First-principles data

1. Ru(0001), with a quarter layer of O in hcp hollows (2×2), surface Ru atom (bonded to 9 Ru, and to Ge of the adsorbate; 1.2 Å below the adsorbate-free surface's top heavy atom) beside reacted GeCl4 (split into Cl2Ge (on O and Ru) and 2 × Cl (on Ru)), coverage 0.99 per nm²: RPBE ΔSCF on r2SCAN+rVV10 geometries (remark: its lab check passed, but had no case like this; other products may be lower) Ru 3d5/2 core-level binding energy relative to E_F (calibrated against one experimental peak) 279.76 eV, ΔBE(Ru 3d5/2) vs. the substrate peak -0.23 eV
2. pristine RuAl(110), surface Ru atom (bonded to 6 Al and 4 Ru, and to Cl of the adsorbate; 0.1 Å above the adsorbate-free surface's top heavy atom; one of 2 alike) beside intact adsorbed SiCl4, θ = 1.00 nm⁻²: r2SCAN ΔSCF on r2SCAN+rVV10 geometries (remark: its lab check passed, but had no case like this; its calibration, in a metal, may not carry over; at best metastable, as a reacted form is lower) Ru 3d5/2 core-level binding energy relative to E_F (calibrated against one experimental peak) 278.66 eV